DFT results

Calculations on HfSe₂Te₂Zr in P2/m with HISS yield a calculated electronic band gap of 0.23 eV.

Calculations on the chromium niobium oxide CrNbO₃ in R3̄ with LDA yield a calculated electronic band gap of 0.00 eV.

Calculations on Mg2CuScS4 in Amm2 with HSE06 yield a calculated electronic band gap of 1.58 eV.

With PBEsol+DMFT, we obtain for Y5Mn3Sb8 in R-3m a calculated electronic band gap of 0.00 eV.

Calculations on the Ta-Nb-Rh compound TaNbRh₆ in P4/mmm (biaxial ε∥ = -4.5%, (001) plane) with rSCAN yield a calculated electronic band gap of 0.00 eV.

With LDA, we obtain for Hg₃Se₂Te in P31m (constrained to the Cd₃Se₂Te lattice) a calculated electronic band gap of 0.00 eV.

With r2SCAN, we obtain for the calcium strontium palladium oxide CaSr₂PdO₅ in Immm (constrained to the BaSr₂PdO₅ lattice) a calculated electronic band gap of 0.00 eV.

Calculations on C₆Si₃SnTi₂ in P1 with HSEsol (remark: doubtful: this method may have relaxed the cell to another structure than the given one) yield a calculated electronic band gap of 0.67 eV.